Task: estimate the LAK on r2SCAN geometries result for a metal with a share of the trapped electrons at an O vacancy holding one H (charge -1; with two electrons trapped on metals) in amorphous indium-zinc oxide (5:1 In:Zn) (remark: such values missed their lab check, which had only other elements; a learned potential made the glass; most sites may ionize in a larger cell; some sites aren't minima in HSE06; most sites are probably less stable than at charge +1).
Answer: size of the quadrupole coupling C_Q of ¹¹⁵In (mean over 21 sites where that is In) 253 MHz, size of the quadrupole coupling C_Q of ¹¹⁵In (lowest of 21 sites where that is In) 150 MHz, size of the quadrupole coupling C_Q of ¹¹⁵In (highest of 21 sites where that is In) 431 MHz, scatter (1σ) of the size of the quadrupole coupling C_Q of ¹¹⁵In (over 21 sites where that is In) 71 MHz, size of the quadrupole coupling C_Q of ¹¹⁵In (mean over the 5 sites where it's bonded to 3 O) 301 MHz and size of the quadrupole coupling C_Q of ¹¹⁵In (mean over the 12 sites where it's bonded to 4 O) 225 MHz

Task: estimate the r²SCAN result for a metal with a share of the trapped electrons at interstitial H (charge -1; with two electrons trapped on metals) in InGaZnO₄ (amorphous, quench rate = 270 K/ps) (remark: such values missed their lab check, which had only other elements; a learned potential made the glass; some sites may ionize in a larger cell; some sites aren't minima in HSE06; some sites include a lasting rearrangement of the glass; most sites are probably less stable than at charge +1).
Answer: size of the quadrupole coupling C_Q of ¹¹⁵In (mean over 38 sites where that is In) 302 MHz, size of the quadrupole coupling C_Q of ¹¹⁵In (lowest of 38 sites where that is In) 111 MHz, size of the quadrupole coupling C_Q of ¹¹⁵In (highest of 38 sites where that is In) 540 MHz, scatter (1σ) of the size of the quadrupole coupling C_Q of ¹¹⁵In (over 38 sites where that is In) 82 MHz and size of the quadrupole coupling C_Q of ¹¹⁵In (mean over the 18 sites where it's bonded to 4 O) 279 MHz

Q: What does HSE06 on r2SCAN geometries give for a metal with a share of the trapped electrons at an O vacancy (charge 0) in In-Ga-Zn oxide (amorphous, 4:1:1 metal atomic ratio) (remark: such values missed their lab check, which had only other elements; a learned potential made the glass; some sites may ionize in a larger cell; some sites aren't minima in HSE06; some sites include a lasting rearrangement of the glass)?
A: The size of the quadrupole coupling C_Q of ¹¹⁵In (mean over 36 sites where that is In) is 252 MHz, the size of the quadrupole coupling C_Q of ¹¹⁵In (lowest of 36 sites where that is In) is 89 MHz, the size of the quadrupole coupling C_Q of ¹¹⁵In (highest of 36 sites where that is In) is 479 MHz, the scatter (1σ) of the size of the quadrupole coupling C_Q of ¹¹⁵In (over 36 sites where that is In) is 86 MHz, the size of the quadrupole coupling C_Q of ¹¹⁵In (mean over the 5 sites where it's bonded to 3 O) is 335 MHz and the size of the quadrupole coupling C_Q of ¹¹⁵In (mean over the 24 sites where it's bonded to 4 O) is 250 MHz.

Task: estimate the HSE06 on r2SCAN geometries result for a metal with a share of the trapped electrons at an O vacancy holding one H (charge -1; with two electrons trapped on metals) in amorphous In-Zn oxide (In:Zn = 1:3) (remark: such values missed their lab check, which had only other elements; a learned potential made the glass; most sites may ionize in a larger cell; some sites aren't minima in HSE06; some sites include a lasting rearrangement of the glass; most sites are probably less stable than at charge +1).
Answer: size of the quadrupole coupling C_Q of ¹¹⁵In (mean over the 3 sites where it's bonded to 5 O) 246 MHz

Task: estimate the r²SCAN result for the metal atom (of those within 4 Å) whose 1s level changes most at an O vacancy (charge +2) in In-Ga-Zn oxide (amorphous, 3:2:1 metal atomic ratio) (remark: such values missed their lab check, which had only other elements; a learned potential made the glass; some sites aren't minima in HSE06; some sites include a lasting rearrangement of the glass).
Answer: size of the quadrupole coupling C_Q of ¹¹⁵In (mean over 18 sites where that is In) 260 MHz, size of the quadrupole coupling C_Q of ¹¹⁵In (lowest of 18 sites where that is In) 183 MHz, size of the quadrupole coupling C_Q of ¹¹⁵In (highest of 18 sites where that is In) 341 MHz and scatter (1σ) of the size of the quadrupole coupling C_Q of ¹¹⁵In (over 18 sites where that is In) 48 MHz